DFT results

When a complex of Al at the Y position and an O self-interstitial in cubic Y2O3 (space group Ia-3, no. 206) (charge 0, on the Y site with 6 O at 2.25 to 2.33 Å) is calculated with r²SCAN, the Bader charge of O (one atom 1.0 Å from the defect's centre) is -0.82 e, the Bader charge of O (one atom 2.0 Å from the defect's centre) is -1.52 e, the Bader charge of O (one atom 2.2 Å from the defect's centre, the lower in value of 2 sorts there) is -1.55 e, the Bader charge of O (one atom 2.2 Å from the defect's centre, the higher in value of 2 sorts there) is -0.81 e, the Bader charge of O (one atom 2.3 Å from the defect's centre) is -1.51 e and the Bader charge of O (one atom 2.7 Å from the defect's centre, the lower in value of 2 sorts there) is -1.56 e.

When a surface O atom (bonded to O and 2 Hf; level with the adsorbate-free surface's top heavy atom; one of 2 alike) beside reacted F2 (split into 2 × F (on Hf)) on clean (001)-oriented monoclinic HfO2 surface (coverage 0.95 per nm²) is calculated with r2SCAN on r2SCAN+rVV10 geometries (remark: the surface is metastable, as it has a lower form; other products may be lower), the Bader charge of O (ground state) is -0.69 e and the range of the initial-state O 1s shifts over the like atoms (highest less lowest) is 0.07 eV.

When a surface O atom (bonded to Si, and to Zr of the adsorbate; 0.5 Å below the adsorbate-free surface's top heavy atom; one of 3 alike) beside the adsorbed product of the step O-H* + (O)2Zr(C5H5)(NMe2)* → (O)3Zr(C5H5)* + HNMe2 (earlier: ZrCp(NMe2)3 binds at O-H and loses NMe2 as HNMe2, then the grafted group loses NMe2 as HNMe2 to another O-H) on amorphous SiO2 bearing 4.1 OH groups per square nanometer (coverage 0.69 per nm²) is calculated with r2SCAN on r2SCAN+rVV10 geometries (remark: one small patch, and a learned potential made the glass; the surface is metastable, as it has a lower form; the product may have lower forms), the Bader charge of O (ground state) is -1.46 e, the Bader charge of O (with the core hole, counting its charge) is -0.84 e and the range of the initial-state O 1s shifts over the like atoms (highest less lowest) is 0.29 eV.

We ran r2SCAN on r2SCAN+rVV10 geometries on a surface O atom (bonded to 5 Al; 2.2 Å below the adsorbate-free surface's top heavy atom; one of 2 alike) beside the adsorbed product of the step SiH3* → SiH2* + H* (earlier: SiH3(NiPr2) dissociates at its bond to NiPr2) on bare α-Al2O3(0001) (coverage 0.73 per nm²) (remark: the product may have lower forms) and found that its Bader charge of O (ground state) is -1.70 e, its Bader charge of O (with the core hole, counting its charge) is -0.99 e and its range of the initial-state O 1s shifts over the like atoms (highest less lowest) is 0.27 eV.